{"compound": "diamond cubic Si", "system": "N-As pair (N_i–As_Si), charge 0, Cs symmetry, local vibrational mode: the 2nd highest of 3", "method": "r²SCAN", "change in harmonic vibrational frequency on ¹⁵N labelling of the ¹⁴N atom of the defect [cm^-1]": -11.3, "²⁸Si→³⁰Si isotope shift of the harmonic frequency for one Si atom 1.73 Å from the defect's N [cm^-1]": -6.9}